{"compound": "regular As–As bond with 2 extra F near the interface of As-terminated In0.5Ga0.5As(001) capped by Al2O3", "system": "interface 1 (Al2O3 on the upper As-terminated In0.5Ga0.5As(001) face), 1.2 Å into the In0.5Ga0.5As", "method": "HSE06", "remark": "one site in one model; the passivant doesn't stay bonded at the defect; the defect moves or rebonds away from this site; this method missed its lab check", "isotropic As-75 hyperfine coupling constant of the atom with the largest spin density, charge state -1 [MHz]": 261.0}